With r2SCAN+rVV10, we obtain for a surface Zr atom (bonded to 7 O, and to N of the adsorbate; 1.1 Å below the adsorbate-free surface's top heavy atom) beside the adsorbed product of the step O-H* + O-Hf(C5H5)(NMe2)2* → (O)2Hf(C5H5)(NMe2)* + HNMe2 (earlier: HfCp(NMe2)3 binds at O-H and loses NMe2 as HNMe2) on hydroxylated monoclinic ZrO2 (-111) facet with 4.5 μ-OH groups per nm² (surface coverage 0.75 nm⁻²) (remark: the product may have lower forms) a shortest Zr–O bond length of 2.12 Å, a longest Zr–O bond length of 2.42 Å and a bond length between surface Zr and adsorbate N of 2.65 Å.